Calculated properties

With LAK on r2SCAN geometries, we obtain for an O atom (bonded to 4 In; 3.15 Å from the defect) at an O vacancy (charge 0; the missing O was bonded to 2 In and 1 Ga; nearest metals In at 1.7 Å, Ga at 1.8 Å, In at 2.6 Å, Zn at 3.7 Å and Ga at 3.8 Å) in amorphous In-Ga-Zn-O (In:Ga:Zn = 10:1:1) (remark: such values missed their lab check; a learned potential made the glass) a ¹⁷O QCC (C_Q) of -3.19 MHz.

Calculations on arsenic on the gallium site near the HfO$_2$/GaAs(110) interface (depth 1.1 Å into GaAs from interface 2 (bottom GaAs(110)/HfO$_2$ interface), bonded to 3 As and 1 O) with DFT-HSE06 (remark: one site in one model) yield a total spin magnetization in charge state +2 of 0.00 μB, a distance from the As atom to its nearest bonded neighbor, O, in the +2 charge state of 1.829 Å and an IAO charge of the As atom, charge state +2 of 0.73 e.

Calculations on the vacancy-O pair (VIn–OP) in ZB InP (charge -1, spin 1/2, about Cs symmetry, nucleus: In with 4 P at 2.54 to 2.58 Å, 2.55 Å from the atom with the most spin, mean of 2 alike) with PBEsol on HSE06 geometries (remark: the isotropic part lacks core polarization) yield a Fermi contact hyperfine parameter a of ¹¹⁵In of -66.9 MHz and an axial component of the ¹¹⁵In hyperfine tensor, (A∥ − a$_{iso}$)/2 of 3.07 MHz.

Calculations on Ni(CH$_2$CHCH$_2$)$_2$* → Ni(CH$_2$CHCH$_2$)(CH$_2$CHCH)* + H* on the Ni-terminated (100) surface of δ-Ni$_2$Si (b < a < c setting) with 2.9 N(CH$_3$)$_2$/nm² preadsorbed (cell cross-section 1.05 nm^2) with harmonic transition-state theory on RPBE//rev-vdW-DF2 (remark: the layer rearranges into a higher form than its reference, and a lower one may exist; an adsorbed state may be short-lived; may be too fast, as any rise to the separated fragments isn't counted; the reactant is unbound in this method, so this means little) yield a log10(k$_1$/s⁻¹), forward step, T = 200 °C of 4.2, a log10(k$_1$/s⁻¹), forward step, T = 300 °C of 5.7 and a log10(k$_1$/s⁻¹), forward step, T = 400 °C of 6.7.

Calculations on the reaction H* + H* → H2(g) (recombinative desorption) at neighbouring atoms of two dimers in one row (Ge-H and Sn-H) on hydrogen-passivated germanium (001) surface with 2×1 periodicity (periodic surface cell, 2.56 nm²) with transition-state theory on HSE06-D3(BJ)//r2SCAN+rVV10 with a ωB97M-V cluster correction (remark: r2SCAN+rVV10 missed its lab check on barriers) yield a log k (base 10, s⁻¹), 300 °C of -2.8, a log k (base 10, s⁻¹), 400 °C of -0.5 and a log k (base 10, s⁻¹), 500 °C of 1.3.

With DFT-r2SCAN, we obtain for a H interstitial next to vanadium substituting for Si in 4H-CSi (charge-state-specific ground-state geometry) (remark: not checked against measurements) a P$_{min}$ (q = 0), lowest principal value of the elastic dipole tensor P$_{ij}$ (P > 0 for expansion) of 6.2 eV, a median of the three elastic dipole tensor eigenvalues for the defect with charge 0 (positive when the crystal tends to expand) of 13.6 eV and a highest principal component of the elastic dipole tensor, P$_{max}$ (charge state 0, positive for expansion of the host) of 13.9 eV.

Calculations on the AlCl3 adsorbate on the Al/Ir-terminated IrAl(110) slab with a pre-existing Ir adlayer of 15.6 atoms nm⁻² (1.02 nm² of surface per periodic cell) with RPBE//rev-vdW-DF2 (remark: the same calculation in rev-vdW-DF2 missed its lab check on clean surfaces; an adsorbed state may be short-lived) yield an adsorbate binding energy (negative = attractive) of -1.03 eV and an adsorption energy penalty vs. the clean surface (positive = weaker binding) of 0.05 eV.

With r2SCAN with a full core hole, we obtain for an O atom (of a hydroxyl; neighbours Zn at 2.03 Å (which has 4 O), Zn at 2.12 Å (5 O), In at 2.14 Å (5 O); H at 0.995 Å; 1.0 Å from the defect) at interstitial H (charge +1; as a hydroxyl; nearest metals Zn at 2.4 Å, Zn at 2.4 Å, Zn at 2.4 Å, Zn at 2.6 Å and In at 2.7 Å) in amorphous In-Ga-Zn oxide (In:Ga:Zn = 1:1:4) (1 eV broadening, energy scale calibrated to ZnO's measured peak) (remark: such values missed their lab check; a learned potential made the glass; includes a lasting rearrangement of the glass) an O K-edge XANES onset energy at σ = 0.25 Mb of 533.24 eV, a centre of gravity of the oxygen K-edge X-ray absorption spectrum over 528–548 eV of 539.82 eV, a 1st peak energy in O K-XANES (of 3 peaks) of 536.8 eV, a position of the 2nd of 3 oxygen K-edge absorption peaks of 540.7 eV and an O K-edge absorption peak energy (3rd of 3 peaks) of 545.5 eV.

Calculations on one Au adatom on the Ta(110) surface biaxially compressed by 3% with DFT-PBEsol (remark: not checked against measurements) yield a hopping diffusion barrier E$_{hop}$ along the lowest-barrier direction of 0.407 eV.

With optB88-vdW on rev-vdW-DF2 geometries, we obtain for an ordered monolayer of the phosphonic acid C10H6F17O3P (R-PO(OH)2 → RPO3H* + ½ H2, R = 1H,1H,2H,2H-perfluorodecyl) on clean rhodium (111) surface (3.22 molecules/nm², 2 per cell) (remark: this kind of calculation missed its lab check; such changes were mostly too negative; noisy by about 0.05 eV) a Φ$_{coated}$ − Φ$_{uncoated}$ of -0.63 eV.

Calculations on a C atom (in C10H9Ni; bonded to H and 2 C, and to 2 Mo of the surface) of reacted NiCp2 (split into C10H9Ni (on Mo) and H (on Mo)) on bare Mo(110) surface (at a coverage of 0.89/nm²) with r2SCAN ΔSCF on r2SCAN+rVV10 geometries (remark: its lab check passed, but had no case like this; other products may be lower) yield a C 1s BE (vs. E$_F$, one-point calibration to experiment) of 283.95 eV.

With PBEsol + non-self-consistent spin-orbit coupling on rescaled r2SCAN geometries, we obtain for a free-standing 0.39 nm thick (101) film of Ta2Si (space group I4/mcm) (6 atomic layers, both faces Ta-terminated and cut 0.34 Å above the next Si layer) a g(E$_F$), electronic density of states per atom at the Fermi level of 0.893 states/(eV atom).

With harmonic transition-state theory on rev-vdW-DF2, we obtain for the reaction CH3CH2I* → C2H5* + I* on Ir(111) precovered with 7.8 CO per nm² (1.03 nm² cell) (remark: this method missed its lab check on clean surfaces' barriers; the barrier may be too high, as the path starts above the reactants' lowest state; the layer rearranges into a higher form than its reference, and a lower one may exist; any barrier to entering the layer is left out; further bonds break past the saddle) a log10 of the reactive uptake coefficient at 300 °C, excluding site blocking by the layer of -3.6.

Calculations on substitutional Zn on Ti sites at the (131) twin boundary of C54-TiSi$_2$ (on the Ti site 1.0 Å from the boundary plane, 1 solute atom per 0.73 nm², a < b < c setting) with DFT-r2SCAN (remark: not checked against measurements) yield a solute segregation energy, referenced to a substitutional site in bulk TiSi$_2$ (negative values favour segregation) of -0.56 eV.

Calculations on a Ga atom (with a share of the trapped electrons; neighbours O at 1.89, 2.05 and 2.08 Å; H at 2.08 Å; nearest metal Ga at 2.77 Å; 1.44 Å from the defect) at an O vacancy holding one H (charge -1; as H on metal; the missing O was bonded to 4 Ga; nearest metals Ga at 1.4 Å, Ga at 1.8 Å, Ga at 2.3 Å, Ga at 2.5 Å and Ga at 3.3 Å) in indium gallium oxide (amorphous, 1 In per 5 Ga) with HSE06 ΔSCF on r2SCAN geometries (remark: not checked against measurements; a learned potential made the glass; it may ionize in a larger cell; metals trap two of the electrons, and in HSE06 such forms are almost never as stable as charge +1; without the cell's charged background, about 0.2 eV higher per unit of positive charge) yield a Ga 2p core-level binding energy shift relative to the Ga average in the defect-free film of -0.86 eV.

With HSE06-D3(BJ)//r2SCAN+rVV10, we obtain for the etch step (*Ge)(*Si)SiF2 + F2(g) → (*Si)SiF3 + *GeF (F2 breaking the Si-Ge back bond; once the site has reacted with 1 F2) on Si$_{0.5}$Ge$_{0.5}$(100)-(2×1), with one F on each dimer atom (initial bond lengths of one Si at the site: Si–F 1.59 and 1.59 Å, Si–Si 2.34 Å, Si–Ge 2.38 Å, 1.22 nm² surface cell) (remark: not checked against measurements; one random arrangement of the alloy) a reactant adsorption energy before reaction (negative means binding) of -0.03 eV.